DFT results

Crystal & Space group & System & experimental value & Theory & Remark & Result \\
\hline
Ge7SeTe6 & R3 & - & - & DFT (PBEsol) & - & wavenumber of the lowest-lying optical phonon at the Brillouin zone centre (negative if imaginary) 64.99 cm⁻¹ \\
Al2PSb & R3m & at 2 GPa & - & PBE+D3 & - & wavenumber of the lowest-lying optical phonon at the Brillouin zone centre (negative if imaginary) 67.65 cm⁻¹ \\
rhombohedral Si$_3$Sn & R3m, rhombohedral & - & - & DFT-LDA & - & wavenumber of the lowest-lying optical phonon at the Brillouin zone centre (negative if imaginary) 80.38 cm⁻¹ \\
tetragonal BTO & P4mm, tetragonal & -1.5% biaxial strain in the (100) plane & unstrained BaTiO3 (P4mm): electronic permittivity 5.8 (square of refractive index); unstrained BaTiO3 (perovskite, P4mm): refractive index 2.4 & DFT (PBEsol) & - & wavenumber of the lowest-lying optical phonon at the Brillouin zone centre (negative if imaginary) -182.4 cm⁻¹; ⟨ε$_∞$⟩ 6.462; zero-frequency electronic refractive index (directional average) 2.542 \\
trigonal AsGa$_6$P$_2$Sb$_3$ & P3m1, trigonal & - & - & DFT (PBEsol) & - & wavenumber of the lowest-lying optical phonon at the Brillouin zone centre (negative if imaginary) 30.49 cm⁻¹ \\
trigonal BrCuHLi & P3m1, trigonal & - & - & optB88-vdW & - & wavenumber of the lowest-lying optical phonon at the Brillouin zone centre (negative if imaginary) -365.9 cm⁻¹ \\
trigonal Hg$_2$SSe & P3m1, trigonal & -1% uniaxial strain along [0001] & - & DFT (PBEsol) & - & wavenumber of the lowest-lying optical phonon at the Brillouin zone centre (negative if imaginary) 20.33 cm⁻¹ \\
trigonal AlB$_3$N$_2$Sb$_2$ & P3m1, trigonal & - & - & MACE-MPA-0 (machine-learned potential) & - & wavenumber of the lowest-lying optical phonon at the Brillouin zone centre (negative if imaginary) -37.56 cm⁻¹ \\
orthorhombic Co$_2$H$_6$SnZr & Amm2, orthorhombic & - & - & PET-OMat-S (machine-learned potential) & - & wavenumber of the lowest-lying optical phonon at the Brillouin zone centre (negative if imaginary) 77.59 cm⁻¹ \\
BiTeI & - & sheet & - & r2SCAN meta-GGA & - & wavenumber of the lowest-lying optical phonon at the Brillouin zone centre (negative if imaginary) 59.85 cm⁻¹ \\
K3TaO8 & I-42m & -1.5% biaxial strain in the (001) plane & - & DFT (PBEsol) & - & wavenumber of the lowest-lying optical phonon at the Brillouin zone centre (negative if imaginary) 23.62 cm⁻¹; ⟨ε$_∞$⟩ 2.763; zero-frequency electronic refractive index (directional average) 1.662; optical birefringence (extraordinary minus ordinary) 0.011 \\
monoclinic MoSi$_6$TaTi & P2, monoclinic & - & - & SevenNet-l3i5 (machine-learned potential) & - & wavenumber of the lowest-lying optical phonon at the Brillouin zone centre (negative if imaginary) 106.7 cm⁻¹ \\
rutile (titanium dioxide) & - & +3.6% shear strain between [110] and [001] & - & DFT (PBEsol) & doubtful & wavenumber of the lowest-lying optical phonon at the Brillouin zone centre (negative if imaginary) 36.17 cm⁻¹ \\
K2IrF6 & P-3m1 & - & - & DFT (PBEsol) & - & wavenumber of the lowest-lying optical phonon at the Brillouin zone centre (negative if imaginary) 38.43 cm⁻¹ \\
NaO & Immm & -2.4% biaxial strain in the (010) plane & - & DFT (PBE) & - & wavenumber of the lowest-lying optical phonon at the Brillouin zone centre (negative if imaginary) 204.1 cm⁻¹; ⟨ε$_∞$⟩ 2.392; zero-frequency electronic refractive index (directional average) 1.546 \\
monoclinic Al$_6$NbTi & C2/m, monoclinic & - & - & MACE-MPA-0 (machine-learned potential) & - & wavenumber of the lowest-lying optical phonon at the Brillouin zone centre (negative if imaginary) 166.4 cm⁻¹ \\
orthorhombic HgMg$_4$O$_5$ & Immm, orthorhombic & - & - & DFT-LDA & - & wavenumber of the lowest-lying optical phonon at the Brillouin zone centre (negative if imaginary) -84.44 cm⁻¹ \\
epsilon-indium monoselenide & - & -1.5% biaxial strain in the (0001) plane & - & PBE+D3(BJ) & - & wavenumber of the lowest-lying optical phonon at the Brillouin zone centre (negative if imaginary) 19.35 cm⁻¹ \\
GeO2 & Pa-3 & at 3 GPa & - & DFT (PBEsol) & - & wavenumber of the lowest-lying optical phonon at the Brillouin zone centre (negative if imaginary) 179.1 cm⁻¹ \\
NbW3 & Fm-3m & - & - & r2SCAN meta-GGA & - & wavenumber of the lowest-lying optical phonon at the Brillouin zone centre (negative if imaginary) 172.1 cm⁻¹ \\
hexagonal Hf$_2$MoN$_4$Nb & P$\bar{6}$m2, hexagonal & - & - & PET-MAD-S 1.6 (machine-learned potential) & - & wavenumber of the lowest-lying optical phonon at the Brillouin zone centre (negative if imaginary) 88.16 cm⁻¹ \\
Si2CGe & Pmm2 & - & - & DFT (PBE) & - & wavenumber of the lowest-lying optical phonon at the Brillouin zone centre (negative if imaginary) 157.5 cm⁻¹ \\
trigonal AsGaIn$_2$Sb$_2$ & P3m1, trigonal & at 4.5 GPa & - & RPBE & - & wavenumber of the lowest-lying optical phonon at the Brillouin zone centre (negative if imaginary) 29.66 cm⁻¹ \\
monoclinic LaNaO$_6$Zr$_2$ & Cm, monoclinic & - & - & MACE-MPA-0 (machine-learned potential) & - & wavenumber of the lowest-lying optical phonon at the Brillouin zone centre (negative if imaginary) -27.42 cm⁻¹ \\
cubic N$_4$Ni$_3$ & Fd$\bar{3}$m, cubic & - & - & PET-OMAD-S (machine-learned potential) & - & wavenumber of the lowest-lying optical phonon at the Brillouin zone centre (negative if imaginary) 200.0 cm⁻¹ \\
hexagonal Li$_6$NSb & P$\bar{6}$m2, hexagonal & - & - & PET-OMat-S (machine-learned potential) & - & wavenumber of the lowest-lying optical phonon at the Brillouin zone centre (negative if imaginary) -204.6 cm⁻¹ \\
trigonal CdHgS$_2$ & P3m1, trigonal & +1.5% biaxial strain in the (0001) plane, other dimensions held & - & PET-OMAD-S (machine-learned potential) & - & wavenumber of the lowest-lying optical phonon at the Brillouin zone centre (negative if imaginary) 30.35 cm⁻¹ \\
gallium telluride & - & 2D sheet, +3% biaxial strain in its plane & - & r2SCAN meta-GGA & - & wavenumber of the lowest-lying optical phonon at the Brillouin zone centre (negative if imaginary) 46.18 cm⁻¹ \\
GaAlP2 & R3m & - & - & GFN1-xTB (tight binding) & - & wavenumber of the lowest-lying optical phonon at the Brillouin zone centre (negative if imaginary) 82.52 cm⁻¹ \\
PbGe2Te3 & P-3m1 & - & - & PET-MAD-S 1.6 (machine-learned potential) & - & wavenumber of the lowest-lying optical phonon at the Brillouin zone centre (negative if imaginary) -69.97 cm⁻¹ \\
orthorhombic scandium tantalate & Pnc2, orthorhombic & -1.6% uniaxial strain along [001] & - & DFT (PBEsol) & - & wavenumber of the lowest-lying optical phonon at the Brillouin zone centre (negative if imaginary) 131.3 cm⁻¹ \\
cubic perovskite potassium tin iodide & Pm$\bar{3}$m, cubic & - & - & DFT (PBEsol) & doubtful: the k-mesh, or the interpolation on it, may be too coarse & wavenumber of the lowest-lying optical phonon at the Brillouin zone centre (negative if imaginary) -56.95 cm⁻¹ \\